crystal; space group; method; result
Ba3Sr3Sb4As2; P-62m, no. 189; r²SCAN+rVV10; "field gradient Vzz (As) 34.1 ×10²¹ V/m²; field gradient's asymmetry (As) 0.00; quadrupole coupling size (As) 256 MHz; highest NQR line (As) 128 MHz"
Cd5(BO3)3F; Cm, no. 8; r²SCAN; "field gradient Vzz (F) 1.99 ×10²¹ V/m²; field gradient's asymmetry (F) 0.80"
YZnAl; P-6m2, no. 187; r²SCAN; "field gradient Vzz (Y) -3.99 ×10²¹ V/m²; field gradient's asymmetry (Y) 0.00; field gradient Vzz (Zn) 6.31 ×10²¹ V/m²; field gradient's asymmetry (Zn) 0.00; quadrupole coupling size (Zn) 18.6 MHz; highest NQR line (Zn) 5.58 MHz"
Mo2Pd3; I4/mmm, no. 139; r²SCAN; "field gradient Vzz (Mo) 0.88 ×10²¹ V/m²; field gradient's asymmetry (Mo) 0.00; quadrupole coupling size (Mo) 0.467 MHz; highest NQR line (Mo) 0.140 MHz"
Sr2MgAl3; R-3m, no. 166; r²SCAN; "field gradient Vzz (Sr) 1.82 ×10²¹ V/m²; field gradient's asymmetry (Sr) 0.00; quadrupole coupling size (Sr) 13.5 MHz; highest NQR line (Sr) 2.24 MHz; field gradient Vzz (Mg) -0.18 ×10²¹ V/m²; field gradient's asymmetry (Mg) 0.00"
Mg8CoSn2; C2/m, no. 12; r²SCAN; "field gradient Vzz (Co) 2.02 ×10²¹ V/m²; field gradient's asymmetry (Co) 0.82; quadrupole coupling size (Co) 20.5 MHz; highest NQR line (Co) 4.07 MHz; field gradient Vzz (Sn) -2.38 ×10²¹ V/m²; field gradient's asymmetry (Sn) 0.34"
Mn2Ti3W(PO4)6; R3, no. 146; r²SCAN+U; "field gradient Vzz (W) 3.53 ×10²¹ V/m²; field gradient's asymmetry (W) 0.00"
Sc3Ag4Ge2Si2; Immm, no. 71; r²SCAN; "field gradient Vzz (Si) 2.66 ×10²¹ V/m²; field gradient's asymmetry (Si) 0.56"
LaNi6Ga4; P-6m2, no. 187; r²SCAN; "field gradient Vzz (La) -3.36 ×10²¹ V/m²; field gradient's asymmetry (La) 0.00; quadrupole coupling size (La) 16.7 MHz; highest NQR line (La) 3.59 MHz"
C16H14N2O10; P-1, no. 2; r²SCAN+rVV10; "field gradient Vzz (N) -11.0 ×10²¹ V/m²; field gradient's asymmetry (N) 0.37; quadrupole coupling size (N) 5.43 MHz; highest NQR line (N) 4.58 MHz"
Ti6Pt5Ga; C2/m; r²SCAN; "field gradient Vzz (Ga) -7.30 ×10²¹ V/m²; field gradient's asymmetry (Ga) 0.07; quadrupole coupling size (Ga) 30.2 MHz; highest NQR line (Ga) 15.1 MHz"
Cs3K3CaI8; R-3m, no. 166; r²SCAN+rVV10; "field gradient Vzz (Cs) -5.40 ×10²¹ V/m²; field gradient's asymmetry (Cs) 0.28; quadrupole coupling size (Cs) 0.448 MHz; highest NQR line (Cs) 0.095 MHz; field gradient Vzz (K) 0.65 ×10²¹ V/m²; field gradient's asymmetry (K) 0.37"
Na4Ag2SbP; Amm2, no. 38; r²SCAN; "field gradient Vzz (Ag) -19.6 ×10²¹ V/m²; field gradient's asymmetry (Ag) 0.34; field gradient Vzz (Sb) 7.77 ×10²¹ V/m²; field gradient's asymmetry (Sb) 0.89; quadrupole coupling size (Sb) 102 MHz; highest NQR line (Sb) 27.5 MHz"
NaPdPS4; I4/mcm, no. 140; r²SCAN; "field gradient Vzz (S) 15.2 ×10²¹ V/m²; field gradient's asymmetry (S) 0.90; quadrupole coupling size (S) 25.6 MHz; highest NQR line (S) 14.4 MHz"
Pt2Si; I4/mmm; r²SCAN; "field gradient Vzz (Si) -0.80 ×10²¹ V/m²; field gradient's asymmetry (Si) 0.00"
ScZrCr4; I-4m2, no. 119; r²SCAN; "field gradient Vzz (Sc) 1.00 ×10²¹ V/m²; field gradient's asymmetry (Sc) 0.00; quadrupole coupling size (Sc) 5.34 MHz; highest NQR line (Sc) 1.14 MHz; field gradient Vzz (Zr) 4.71 ×10²¹ V/m²; field gradient's asymmetry (Zr) 0.00"